crystal, symmetry, functional, formation energy per atom [eV atom⁻¹], experimental value
DyVO4, "P4/nbm, tetragonal", DFT (r2SCAN), -3.24, -
brookite TiO2, "Pbca, orthorhombic", r²SCAN+rVV10, -3.38, "formation enthalpy = -941.8 kJ/mol (brookite, 298 K)"
Pt2InGe, Pmn21, DFT (r2SCAN), -0.53, -
Sn2O4Se, "P21/c, monoclinic", r²SCAN+rVV10, -1.58, -
BeSn2N2, P1, r²SCAN+rVV10, -0.34, -
NiSi2O5, "P2/c, monoclinic", r²SCAN+U, -2.60, -
Ni2SiTe4, "R-3m, rhombohedral", r²SCAN+rVV10, -0.22, -
MnRuO3(SO4), "P-1, triclinic", r²SCAN+U+rVV10, -1.45, -